Simulation summary

Compound & Case & Method & Remark & Intrinsic coercive field from the maximum slope of the switching path, forward [MV/cm] & Intrinsic coercive field from the maximum slope of the switching path, backward [MV/cm] \\
\hline
polar Pca2₁ phase of ZrO2 with 6.25 cat.% Y and compensating vacancies on 1.56% of O sites & stress-free, single Zr30Y2O63 special quasirandom structure, collective polarization reversal through the nonpolar tetragonal intermediate & LDA & the same calculation in r2SCAN+rVV10 missed its lab check; real films switch at far lower fields & 8.6 & 8.0 \\
polar orthorhombic (Pca21) Hf0.5Zr0.5O2 with Gd on 3.12% of the cation sites, Sc on 3.12% of the cation sites and compensating vacancies on 1.56% of the O sites & stress-free, one quasi-random Hf15Zr15GdScO63 cell, uniform polarization reversal through the tetragonal structure & r2SCAN+rVV10 & this method missed its lab check; real films switch at far lower fields & 9.7 & 8.6 \\